First-principles data

Crystal, Symmetry, Case, Theory, Calculated band gap [eV]
(10-10) trigonal HfNiAuAl surface, P-3m1, 3.7 Å slab, HSE06 hybrid DFT, 0.0